## aluminium nitride, Ca–Mg complex (Ca_{Al}–Mg_{Al}), charge +1, spin 3/2, about Cs symmetry, nucleus: N with 3 Al at 1.90 to 1.95 Å and 1 Ca at 2.23 Å, 3.76 Å from the atom with the most spin, mean of 2 alike
HSE06 hybrid DFT results
remark: a state with opposed spins is lower; the ground state is unsure
isotropic hyperfine parameter A_iso of ¹⁴N: 7.56 MHz
dipolar hyperfine coupling T of ¹⁴N (A∥ = A_iso + 2T): 11.8 MHz
e²Qq/h (¹⁴N): 5.26 MHz
η_EFG: 0.01
net unpaired spin inside the atomic Voronoi polyhedron: 0.749 electrons
s contribution to the site's PAW-sphere spin magnetisation: 0.018 electrons